With PET-MAD-S 1.6 (machine-learned potential), we obtain for CdMg7S6Se2 (P3m1) a cell volume per atom of 23.9 Å³/atom.